Calculated properties

Formula; Case; Theory; Remark; Highest temperature of the ALD window (scanned from 50 to 400 °C) [°C]
thermal ALD of Cu on Cu(111) from Cu(hfac)(cod), then Al(CH3)3; doses: 10 Pa for 2 s then 100 Pa for 10 s, with 5 s purges, cod: 1,5-cyclooctadiene, hfac: hexafluoroacetylacetonate; a mean-field microkinetic model on optB88-vdW//rev-vdW-DF2 (worse than guessing on published processes); "this model missed its lab check; the window may not be saturated; the precursor already loosens a ligand as it lands; the model has no sink for the precursor's carbon, so any that stays limits growth; no sign that the precursor is stable"; 100
thermal ALD of Ir on Ir(211) from Ir(C2H4)2(acac), then HCOOH; doses: 10 Pa for 2 s then 100 Pa for 10 s, with 5 s purges, acac: acetylacetonate; a mean-field microkinetic model on RPBE//rev-vdW-DF2 (worse than guessing on published processes); "this model missed its lab check; every site acts as a step edge in the model; the model has no sink for the precursor's carbon, so any that stays limits growth; no sign that the precursor is stable"; 400